First-principles data

r²SCAN+U predicts that LuCrO$_4$ in I4$_1$22 has a Cr magnetic moment of 0.81 Bohr magnetons.
r²SCAN+U gives BiNiV$_2$O$_8$ in P$\bar{3}$m1 a Bi magnetic moment of 0.08 Bohr magnetons and a Ni magnetic moment of 1.75 Bohr magnetons.
r²SCAN+U+rVV10 predicts that C$_6$H$_{12}$CaMnO$_{12}$ in C2/c has a Mn magnetic moment of 4.26 Bohr magnetons.
r²SCAN+U predicts that Li$_2$CePuCl$_8$ in P2/m has a Ce magnetic moment of 0.99 Bohr magnetons and a Pu magnetic moment of 4.69 Bohr magnetons.
r²SCAN gives Cs3RhF7 in P4/mbm a Rh magnetic moment of 0.58 Bohr magnetons.
r²SCAN gives YCoRh in Imma an Y magnetic moment of -0.15 Bohr magnetons, a Co magnetic moment of 1.87 Bohr magnetons and a Rh magnetic moment of 0.36 Bohr magnetons.
r²SCAN gives UPu2S5 in Pnma a U magnetic moment of 1.82 Bohr magnetons and a Pu magnetic moment of 4.82 Bohr magnetons.
r²SCAN predicts that Np$_2$Be$_4$AlSi$_3$ in P$\bar{4}$m2 has a Np magnetic moment of 3.62 Bohr magnetons.
r²SCAN+U predicts that AgMn3(BO3)4 in R32 has an Ag magnetic moment of -0.08 Bohr magnetons and a Mn magnetic moment of 2.99 Bohr magnetons.
r²SCAN predicts that LaY$_2$Ir in Pnma has a La magnetic moment of 0.04 Bohr magnetons.
r²SCAN+rVV10 predicts that Cs2NpPu2Se6 in C2/m has a Np magnetic moment of 3.17 Bohr magnetons and a Pu magnetic moment of 4.79 Bohr magnetons.
r²SCAN gives Pd$_2$Pt$_3$Ag in P$\bar{3}$m1 a Pd magnetic moment of 0.40 Bohr magnetons.
r²SCAN+rVV10 gives SrCoP in P4/nmm a Co magnetic moment of 0.60 Bohr magnetons.
r²SCAN+U gives GdMo$_{16}$O$_{44}$ in P1 a Gd magnetic moment of 6.88 Bohr magnetons.
r²SCAN gives CrFeIr$_6$ in P4/mmm a Cr magnetic moment of -2.26 Bohr magnetons and a Fe magnetic moment of 3.22 Bohr magnetons.
r²SCAN predicts that CePu$_4$Co$_3$ in P4/mbm has a Ce magnetic moment of -0.11 Bohr magnetons.